First-principles data

formula; functional; remark; thermal conductivity (Allen-Feldman, 300 K) [W/mK]; thermal diffusivity (300 K) [mm²/s]
amorphous Ti₀.₅₅Hf₀.₄₅O₂; r2SCAN+rVV10; "a learned potential made the glass; this method failed its lab check; its conductivities tend to be low"; 0.948; 0.356
amorphous Si31Al23Sr23Zr23 oxynitride with 44% N; r2SCAN+rVV10; "a learned potential made the glass; this method failed its lab check; its conductivities tend to be low"; 0.755; 0.363
amorphous Si–H (76 at.% Si and 24 at.% H, ρ = 2.240 g/cm³); r2SCAN+rVV10; "a learned potential made the glass; this method failed its lab check; its conductivities tend to be low"; 0.586; 0.327
amorphous Al77Si23 oxide; r2SCAN+rVV10; "a learned potential made the glass; this method failed its lab check; its conductivities tend to be low"; 1.30; 0.567
amorphous Zn₀.₆₉W₀.₁₇Ga₀.₁₄O₁.₄₁; r2SCAN+rVV10; "a learned potential made the glass; this method failed its lab check; its conductivities tend to be low"; 0.641; 0.254
amorphous Sb₄₂Se₃₅Te₂₃; r2SCAN+rVV10; "a learned potential made the glass; this method failed its lab check; its conductivities tend to be low"; 0.171; 0.138
amorphous C₅₆H₂₈O₅Si₁₁ (ρ = 1.690 g/cm³); r2SCAN+rVV10; "a learned potential made the glass; this method failed its lab check; its conductivities tend to be low"; 0.619; 0.406
amorphous Si46N33H21 at 2.543 g/cm³; r2SCAN+rVV10; "a learned potential made the glass; this method failed its lab check; its conductivities tend to be low"; 0.912; 0.465